{"compound": "monoclinic HfO2", "space_group": "P21/c", "system": "Mn on Hf's site, charge 0, spin 3/2, about C1 symmetry", "method": "PBEsol on HSE06 geometries", "net spin on all the Hf atoms [electrons]": 0.04, "net spin on all the Mn atoms [electrons]": 2.80, "net spin on all the O atoms [electrons]": 0.16}